DFT results

| compound | symmetry | method | formation enthalpy [eV per atom] |
|---|---|---|---|
| HgZnSeTe | R3m, No. 160 | MACE-MPA-0 (machine-learned potential) | -0.17 |